First-principles data

| Formula | Space group | Case | Theory | Remark | Formation energy E_f [eV] |
|---|---|---|---|---|---|
| cubic Ca₃AsCl₃ | No. 221 | V_Cl×, 28-atom host supercell, chemical potentials taken from the elemental phases | DFT (LDA) | doubtful: the run may have ended in a false, metastable or unconverged electronic or spin state | 5.08 |
| Hf2ZrS6 | P-3m1 | neutral Hf vacancy, 36-atom cell, from the pure elements | DFT (LDA) | doubtful: it includes the strain energy of another functional's geometry | 9.20 |
| trigonal ZnMgO₂ | No. 156 | Liᵢ×, 32-atom host supercell, chemical potentials taken from the elemental phases | DFT-PBE | - | 0.34 |
| trigonal NaK₂Cl₃ | No. 164 | V_Cl× (next to 3 K and 3 Na), -1.2% equibiaxial strain in (0001) ∥ cubic {111}, supercell size: 24 atoms, pure elemental reservoirs | DFT-PBE | - | 4.43 |
| monoclinic Al₂In₃P₅ | No. 8 | V_Al× (site 2 of 2), 30-atom host supercell, chemical potentials taken from the elemental phases | SevenNet-0 (machine-learned potential) | - | 3.63 |
| rhombohedral Hf₃Si₃N₈ | No. 146 | Cuᵢ×, 28-atom host supercell, chemical potentials taken from the elemental phases | PET-OMat-S (machine-learned potential) | - | 2.33 |
| tetragonal Ru₂LaSi₂ | No. 139 | V_Ru×, 25-atom host supercell, chemical potentials taken from the elemental phases | DFT-PBE | doubtful: it includes the strain energy of another functional's geometry | 2.38 |
| zincblende AlN | - | V_Al×, 32-atom cell, Al-rich growth conditions | DFT-PBE | - | 8.95 |
| trigonal WSSe | No. 164 | V_S×, 24-atom host supercell, chemical potentials taken from the elemental phases | DFT-PBE | doubtful: it includes the strain energy of another functional's geometry | 3.23 |
| monoclinic Si₆Ge₅C | No. 8 | Heᵢ×, 36-atom host supercell, chemical potentials taken from the elemental phases | TPSS | doubtful: it includes the strain energy of another functional's geometry | 1.22 |
| monoclinic SnSi₂Ge₃ | No. 8 | V_Si× (site 1 of 3), 36-atom host supercell, chemical potentials taken from the elemental phases | DFT-PBE | doubtful | 1.54 |
| rhombohedral SrSi₂ | No. 166 | V_Si×, 36-atom cell, Si-rich growth conditions | vdW-DF-C09 | - | 2.64 |
| willemite-II Si₃N₄ | No. 220 | V_Si×, 28-atom cell, N-rich growth conditions | PBE+D3(BJ) | doubtful: it includes the strain energy of another functional's geometry | 7.94 |
| layered α-AlLiO₂ | - | V_O×, -0.75% equibiaxial strain in (0001) ∥ cubic {111}, supercell size: 28 atoms, pure elemental reservoirs | DFT-PBEsol | - | 6.91 |
| Ge3SiO8 | P2/m | neutral Si-on-Ge antisite (site 2 of 2), 48-atom cell, from the pure elements | DFT-PBEsol | doubtful: it includes the strain energy of another functional's geometry | -3.09 |
| In3Ga4AlAs8 | Pm | neutral Al-on-Ga antisite (site 4 of 4), 32-atom cell, from the pure elements | DFT (LDA) | doubtful: it includes the strain energy of another functional's geometry | -0.34 |
| orthorhombic Ti₃HfC₂N₂ | No. 25 | V_N× (site 1 of 2), 32-atom host supercell, chemical potentials taken from the elemental phases | DFT (LDA) | doubtful: it includes the strain energy of another functional's geometry | 4.28 |
| rhombohedral Sb₂SSeTe | No. 160 | Sᵢ×, 35-atom host supercell, chemical potentials taken from the elemental phases | LAK | doubtful: it includes the strain energy of another functional's geometry | 1.89 |
| rhombohedral GaP | No. 166 | V_Ga×, 28-atom cell, Ga-rich growth conditions | DFT-PBE | doubtful: it includes the strain energy of another functional's geometry | 2.64 |
| monoclinic Ge₄SSe₇ | No. 5 | V_Ge× (next to 4 Se), 36-atom host supercell, chemical potentials taken from the elemental phases | DFT (r2SCAN) | - | 2.73 |
| hexagonal AlAg | No. 187 | Alᵢ×, (0001) biaxial strain ε = +0.8%, 36-atom cell, Ag-rich limit | MACE-MPA-0 (machine-learned potential) | - | 2.79 |
| tetragonal MoAs₂ | No. 139 | V_As×, 27-atom cell, As-rich growth conditions | PBE+D3(BJ) | - | -1.42 |
| tetragonal Ir₃V | No. 139 | Va_Ir× (site 1 of 2), 32-atom cell, Ir-rich growth conditions | DFT (r2SCAN) | - | 3.05 |
| tetragonal Ca₂Rb₂AsSb | No. 99 | Rbᵢ×, referenced to the elemental phases, 24 atoms per supercell, biaxial ε∥ = +1.5% in (001) | PBE+D3 | doubtful: it includes the strain energy of another functional's geometry | 1.16 |